Calculated properties

Formula & Space group & Method & Result \\
\hline
calcium zinc germanide (CaZnGe) & P6$_{3}$/mmc & DFT (r2SCAN) & ΔE$_{f}$ -0.62 eV per atom \\
Br$_{3}$NW & P$\bar{4}$2$_{1}$m & r²SCAN+rVV10 & bulk modulus 19 GPa \\